We ran ωB97M-V//ωB97X-D3(BJ) on the gas-phase dissociative ionization e⁻ + Hf(NMe2)3(OH) → Hf(NMe2)3 + OH⁺ + 2 e⁻ (remark: not checked against measurements) and found that its reaction threshold energy from thermochemistry at 0 K is 18.82 eV.

We ran ωB97M-V without VV10//ωB97X-D3(BJ) on gaseous MgS (name: magnesium monosulfide) (remark: not checked against measurements) and found that its rotationally averaged electronic polarisability in the static limit is 11.3 Å3.

We ran PBEsol ΔSCF on r2SCAN geometries on the vacancy–Al complex (v_O–Al_Sn) in tetragonal rutile SnO2 (charge +1, atom: Sn with 5 O at 1.97 to 2.04 Å, 2.3 Å from the defect) (remark: such values missed their lab check, which had only other elements) and found that its ΔE_B(Sn 3d) relative to the perfect crystal is 0.82 eV.

When bond scission in a free SiF3(NCO) molecule to form SiF3 and NCO is calculated with ωB97M-V//ωB97X-D3(BJ) (remark: not checked against measurements), the 0 K bond dissociation energy is 5.52 eV.